Calculated properties

crystal	space group	case	method	remark	result	experiment
brookite (titanium(IV) oxide)	-	-	GFN1-xTB (tight binding)	-	hole mass (harmonic mean over directions) 3.009 m_e	TiO2 (anatase, I41/amd): hole mass = 0.8 m_e (298 K)
monoclinic TiZr2S5Se	Cm	-	r2SCAN+D3(BJ)	-	hole mass (harmonic mean over directions) 0.692 m_e	-
orthorhombic ordered Hf0.25Zr0.75O2	C222	in the unit cell of HfTi3O8	LAK	-	hole mass (harmonic mean over directions) 1.194 m_e	-
rhombohedral Y2MnZrS6	R3	-	DFT-r2SCAN	-	hole mass (harmonic mean over directions) 1.108 m_e; largest spin moment on one atom 4.409 μB	-
monoclinic V2MoO8	C2	-	DFT-r2SCAN	-	hole mass (harmonic mean over directions) 1.558 m_e	-
tetragonal BaTiPb2O6	P4mm	-	DFT-r2SCAN	-	hole mass (harmonic mean over directions) 1.653 m_e	-
rhombohedral ordered In0.25Sc0.75N	R3m	+3.6% biaxial (0001) strain at constant perpendicular cell length	DFT-r2SCAN	-	hole mass (harmonic mean over directions) 0.649 m_e; energy relative to the unstrained cell 37.55 meV/atom; mean in-plane stress, positive in tension 10.75 GPa	-
orthorhombic NaSr2Ca2B3N6	Fmmm	-	DFT-r2SCAN	-	hole mass (harmonic mean over directions) 0.802 m_e	-
tetragonal CuAl3As2Se2	P-4m2	-	SCAN+rVV10	-	hole mass (harmonic mean over directions) 0.465 m_e	-
rhombohedral Sr3Lu4O9	R3	-	DFT-r2SCAN	-	hole mass (harmonic mean over directions) 1.292 m_e	-
monoclinic C6H14O5	C2	at 3 GPa	rVV10	doubtful	hole mass (harmonic mean over directions) 2.196 m_e	-
monoclinic RbAuTeSe2	C2/c	-	DFT-PBEsol	-	hole mass (harmonic mean over directions) 0.525 m_e; shear modulus (Hill average) 8.51 GPa; Young's modulus (Hill average) 22.30 GPa; Poisson's ratio (Hill average) 0.310; longitudinal speed of sound in a polycrystal 2.222 km/s	-
Zn2SeTe	Cm	-	DFT-r2SCAN	-	hole mass (harmonic mean over directions) 0.278 m_e	-
La2SiO5	C2/c	+3% biaxial strain in the (001) plane, other dimensions held	DFT-HSE06	doubtful	hole mass (harmonic mean over directions) 2.219 m_e	-
C10H15N3O8	P1	-	r2SCAN+D3(BJ)	doubtful	hole mass (harmonic mean over directions) 3.338 m_e	-
ZrMoWO8	Cm	+1.5% uniaxial strain along [010], other dimensions held	DFT-HSE06	doubtful	hole mass (harmonic mean over directions) 1.908 m_e	-
BaSr2AlO4F	I4/mcm	-2.4% biaxial strain in the (110) plane	PBEsol+D3(BJ)	-	hole mass (harmonic mean over directions) 1.737 m_e	-
Cs2SnBr4I2	I4/mmm	-	DFT-HSE06	doubtful	hole mass (harmonic mean over directions) 1.138 m_e	-
C18H12	C2/c	at 1.5 GPa	rVV10	-	hole mass (harmonic mean over directions) 1.628 m_e	-
tetragonal Ba2Cd2AsSbF2	P4mm	-	MGGAC	-	hole mass (harmonic mean over directions) 0.437 m_e	-
SiH4	I-43m	-0.8% biaxial strain in the (111) plane	rVV10	doubtful	hole mass (harmonic mean over directions) 1.200 m_e	-
Cu2InAlS2Se2	P1	at 1.5 GPa	DFT-r2SCAN	-	hole mass (harmonic mean over directions) 0.506 m_e	-
orthorhombic ordered Sn0.5Si0.25Ge0.25O2	Pmma	-	N12	-	hole mass (harmonic mean over directions) 1.564 m_e	-
hexagonal ordered Hg0.5Mg0.5Te	P6_3mc	-	DFT-PBEsol	doubtful: the gap is so narrow that the bands may be inverted	hole mass (harmonic mean over directions) 0.116 m_e	-